| crystal | symmetry | system | theory | remark | result | experiment |
|---|---|---|---|---|---|---|
| ZnMnTe₂ | Cm | on the lattice of CdMnTe2 | WC | - | maximum local spin moment 4.196 μ_B | - |
| CsAgPb₂I₆ | P4/mmm | - | DFT-LDA | - | calculated minimum direct band gap 0.686 eV | - |
| RhCu | P-6m2 | - | DFT (PBE) | - | electronic DOS in a window of about ±0.4 eV centered on the Fermi energy 1.216 states/eV per atom; spin polarisation in the vicinity of the Fermi level -15.55 %; maximum local spin moment 0.336 μ_B | - |
| sodium orthostannate | P-1 | -2% uniaxial strain along [001] | DFT (PBE) | - | calculated minimum direct band gap 2.138 eV | - |
| InAlO₃ | Cm | -1.5% uniaxial strain along [001] | DFT (PBE) | - | electron effective mass m* 0.26 m_e | - |
| HfZrSe₂Te₂ | P2/m | - | rev-vdW-DF2 | - | average nearest-neighbor distance at the 6-coordinate Zr site 2.768 Å | - |
| W₂MoReS₈ | Pmm2 | -0.75% biaxial strain in the (010) plane | GFN1-xTB (tight binding) | doubtful: it relaxed to a cell whose proportions differ from the given one's by over 8% | V/N 17.0 A^3/atom | - |
| BaCa₂PAs | P4mm | - | PET-OMat-S+D3(BJ) (machine-learned potential) | - | lowest zone-centre optic mode frequency (negative when imaginary) 40.44 cm-1 | - |
| K₃AuH₄O₄ | Imm2 | - | DFT (PBEsol) | - | E_f -1.06 eV atom⁻¹ | - |
| ZrPtS₄ | P2/m | -1.5% uniaxial strain along [010] | HSE03 | - | calculated minimum direct band gap 1.455 eV | - |
| Zn6HgTe7 | R3m | - | DFT (PBE) | - | E_f -0.41 eV atom⁻¹ | - |
| SiC | R-3m | - | rSCAN | - | calculated minimum direct band gap 2.151 eV | SiC (cubic, F-43m): smallest direct gap 6.0 eV (300 K) |
| h-tungsten trioxide | P6/mmm | - | DFT (PBE) | - | E_f -2.12 eV atom⁻¹ | WO3 (monoclinic, P21/c): formation enthalpy -842.7 kJ/mol (298 K) |
| In3GaP4 | Cm | - | PET-MAD-S 1.6 (machine-learned potential) | - | V/N 24.3 A^3/atom | - |
| Mg₂AsI | R3m | - | DFT (PBE) | doubtful | direction-averaged hole mass mh (harmonic mean) 0.327 m_e | - |
| MnOsPtGa | R3m | - | DFT (PBE) | - | cell length a 4.322 Å; c-axis lattice parameter 10.62 Å; D_calc 14.78 g/cc; mean nearest-neighbor separation 2.639 Å; smallest first-neighbour distance of osmium 2.634 Å; longest Os bond length in the first coordination shell 2.672 Å | - |